First-principles data

| Formula | System | Method | Remark | Result |
|---|---|---|---|---|
| the reaction HCOOH* → HCO* + OH* on Ru(0001) precovered with 11.8 F per nm² | 1.02 nm² cell | harmonic transition-state theory on r2SCAN+rVV10//rev-vdW-DF2 | the same calculation in rev-vdW-DF2 missed its lab check on clean surfaces' barriers; the barrier may be too high, as the path starts above the reactants' lowest state | log10 k_fwd (s⁻¹) at 200 °C -8.3; log10 k_fwd (s⁻¹) at 300 °C -4.8; log10 k_fwd (s⁻¹) at 400 °C -2.2; log10 of the reverse rate constant in s⁻¹ at 300 °C, per site at unit coverages 6.8; log10 of the reactive sticking probability at 300 °C, assuming no blocking by the layer -9.5 |
| surface reaction RhH(CO)_ads → Rh(CO)_ads + H_ads on single-crystal Rh(111) | - | harmonic transition-state theory on r2SCAN+rVV10//rev-vdW-DF2 | the same calculation in rev-vdW-DF2 missed its lab check on barriers; a ligand is bound by another atom than usual; the slab's lower magnetic state isn't used | log10 k_fwd (s⁻¹) at 200 °C 10.4; log10 k_fwd (s⁻¹) at 300 °C 11.0; log10 k_fwd (s⁻¹) at 400 °C 11.4 |